Within PET-MAD-S 1.6 (machine-learned potential), TaNbS2F4 (P4/mmm) (1 + 1 superlattice) is found to have an isotropic shear modulus μ (Hill approximation) of 42.45 GPa, a polycrystalline Young's modulus (Hill) of 112.6 GPa, a c11 of 254.1 GPa, a c12 of 26.34 GPa, a c13 of 18.16 GPa and a c33 of 343.5 GPa.

TiSnO₄ (No. 65) (1/1 superlattice) was studied in rigid-ion Morse (force field), where its isotropic shear modulus μ (Hill approximation) equals 124.4 GPa, its polycrystalline Young's modulus (Hill) equals 314.4 GPa, its ν_VRH equals 0.264, its longitudinal wave speed cL in a polycrystal equals 8.246 km s⁻¹, its polycrystalline shear wave velocity equals 4.673 km s⁻¹ and its Debye temperature from elastic constants equals 691.4 K.